amorphous-phase Co65Mo35 (melt-and-quench model, FM starting guess for the moments) was studied in DFT (PBEsol) (remark: a learned potential made the glass), where its typical Mo–Mo NN distance equals 2.64 angstrom, its typical Mo-to-nearest-Co distance equals 2.39 angstrom and its typical Co–Co NN distance equals 2.32 angstrom.